[PBEsol+DMFT] Ni3Al2AgCu9 (space group Cm): largest persistent d-electron local moment in the paramagnet = 0.123 Bohr magnetons, maximum short-time (τ = 0) d-shell moment = 0.977 Bohr magnetons, quasiparticle mass renormalization = 1.321
[DFT-LDA] Ni2B (space group Pnma), (001) surface, 9.3 Å film (remark: doubtful: it includes the strain energy of another functional's geometry): surface energy γ = 2.61 J m⁻²
[HISS] tungsten chromium boride WCrB (space group Immm, no. 71), (100) slab, 9.1 Å slab: DOS near E_F (about ±0.2 eV) = 0.316 states/eV per atom
[r2SCAN meta-GGA] Ta-Ir compound Ta8Ir (space group I4/mmm, no. 139), (110) slab, 6.8 Å slab: nearest-neighbor distance averaged over all atoms = 2.780 Å, height difference between the highest and lowest nuclei in the film = 4.492 Å, minimum interatomic distance = 2.753 Å
[r2SCAN+SOC] Np (space group P4/nmm, no. 129), (100) slab, 11.4 Å slab (remark: doubtful: it includes the strain energy of another functional's geometry): surface energy γ = 1.95 J m⁻²
[r2SCAN+D3(BJ)-ATM+SOC] Mg-Zr-Sn compound MgZr2Sn (space group I4/mmm, no. 139), (100) slab, 4.3 Å slab: DOS near E_F (about ±0.2 eV) = 1.570 states/eV per atom
[DFT (PBEsol)] Ba2Al3GaO8 (space group P3): electron band mass = 0.42 m0
[DFT (PBEsol)] wurtzite InSb: incompressibility = 43 GPa [measured: InSb (F-43m): bulk modulus = 46.9 GPa]
[PBEsol+D3] magnesium sulfide MgS2 (space group Pa-3, no. 205), (001) slab, 12.1 Å slab: calculated band gap = 2.43 eV
[r2SCAN meta-GGA] barium gallium tin antimonide BaGaSnSb3 (space group P21/m, no. 11), (010) slab, 4.5 Å slab (remark: doubtful: it includes the strain energy of another functional's geometry): surface energy γ = 0.24 J m⁻²
[HSE06 hybrid DFT] RbO4Br (space group Pnma, no. 62): average volume per atom = 19.2 Å³ per atom
[HSE06+D3(BJ)] strontium bismuth selenide Sr3Bi2Se6 (space group R-3m, no. 166), point defect Sn_{Bi}, sublattice concentration 1/6: substitution energy E_sub = 0.48 eV
[DFT-LDA] Cu3SbS4 (space group Pmn21) (remark: doubtful: the average over energy may be far from the value at the Fermi level itself, and can even change the other way): DOS near E_F (about ±0.4 eV) = 0.235 states/eV per atom
[r2SCAN+SOC] scandium aluminum germanide ScAlGe (space group P4/nmm, no. 129), (100) slab, 11.6 Å slab: workfunction = 3.85 eV
[r2SCAN meta-GGA] beryllium zinc telluride BeZn3Te4 (space group P3m1, no. 156): a-axis length = 4.235 Å, c-axis length = 13.98 Å
[r2SCAN meta-GGA] barium zinc oxide Ba3ZnO4 (space group R-3c, no. 167), neutral point defect Zn_{i}, calculated in a cell of 32 atoms: calculated width of the largest electronic gap close to E_F = 1.985 eV, calculated electronic gap between occupied and empty levels = 1.985 eV
[HSE06 hybrid DFT] Y-Pd-Al compound YPd5Al2 (space group I4/mmm, no. 139) (remark: doubtful: it includes the strain energy of another functional's geometry): formation enthalpy = -1.14 eV/atom
[r2SCAN meta-GGA] TaSiC2 (space group P-4m2, no. 115), neutral point defect C_{Si}, calculated in a cell of 32 atoms: average outward displacement of the defect's nearest neighbors = -0.256 Å, largest displacement of a host atom = 0.364 Å
[r2SCAN+SOC] Hf4SiN2 (space group Cmcm, no. 63), neutral point defect Hf_{i}, 42-atom supercell, elemental reference states (remark: doubtful: it includes the strain energy of another functional's geometry): formation enthalpy = 7.77 eV
[rVV10] ordered Hf2Ta0.5Nb0.5Se3Te3 (space group P1, no. 1): average volume per atom = 27.7 Å³ per atom
[r2SCAN meta-GGA] Cs2MgCrH6 (space group P-3m1): incompressibility = 20 GPa
[r2SCAN meta-GGA] HfPt2Cu (space group I4/mmm): formation enthalpy = -0.92 eV/atom
[r2SCAN meta-GGA] Sc-Ir-Cu-Zn compound Sc4IrCu2Zn (space group R-3m, no. 166), (10-10) slab, 6.6 Å slab: DOS near E_F (about ±0.2 eV) = 0.733 states/eV per atom
[r2SCAN+D3(BJ)] V (space group Im-3m, no. 229), (111) slab, 12.0 Å slab: workfunction = 3.78 eV [measured: V (Im-3m): work function = 4.3 eV (bulk)]